Computed values

Task: estimate the MS2 result for Zr3Al3C5 (P6_3/mmc).
Answer: calculated band gap 0.0 eV
Experimentally, Zr3Al3C5 (P63/mmc) has a band gap of 0 eV (metallic, no gap).

Q: What does HSE give for tetragonal K2SnBr6 (P4/mnc)?
A: The calculated band gap is 2.6 eV.

Task: estimate the LDA result for ordered Zr0.5Ti0.5NI (Pmm2) (remark: doubtful: the gap is so narrow that the bands may be inverted).
Answer: mean electron mass 0.26 electron masses

Task: estimate the GGA-PBE result for SnCSiO6 (P2).
Answer: mean distance from the C site to its 4 nearest neighbours 1.391 Å

Q: What does revPBE+D3(BJ) give for AlN (-0.75% (0001) biaxial strain)?
A: The calculated band gap is 4.5 eV.
As measured, unstrained AlN (2H, P63mc) has a band gap of 6.2 eV (direct).

Task: estimate the GGA-PBE result for Ag3Zn3Sn2 (Pmm2) (sheared by +2.25% between the [010] and [001] axes).
Answer: energy relative to the unstrained cell -0.081 meV/atom and shear stress 0.014 GPa

Task: estimate the GGA-PBE result for HfGeSiO6 (P2).
Answer: mean electron mass 0.66 electron masses

Q: What does LDA give for ordered Ba0.5Sr0.5HfO3 (P4/mmm) (remark: doubtful)?
A: The hole mass (harmonic mean over directions) is 1.195 m_e.

Task: estimate the HSE06@PBE result for ordered Cd0.8Hg0.2S0.4Te0.6 (Cm) (+2% (100) biaxial strain).
Answer: calculated band gap 0.7 eV

Task: estimate the GGA-PBEsol result for PtCu2 (Fm-3m).
Answer: density of states within about 0.2 eV of the Fermi level 0.397 states/eV per atom, elastic constant C11 141.4 GPa, elastic constant C12 148.0 GPa and elastic constant C44 -4.26 GPa

Q: What does GGA-PBE give for CoPtNi2Al4 (I4/mmm) (-1% (001) biaxial strain)?
A: The density of states within about 0.2 eV of the Fermi level is 0.512 states/eV per atom, the spin polarisation near the Fermi level is -23.50 %, the largest spin moment on one atom is 0.841 μB, the energy relative to the unstrained cell is 1.403 meV/atom and the mean in-plane stress, positive in tension is -1.458 GPa.

Task: estimate the GGA-PBE result for ordered Sc0.5Al0.5N (R-3m).
Answer: lowest optical phonon at the zone centre (negative if imaginary) 205.6 cm⁻¹ and mean electronic relative permittivity 7.980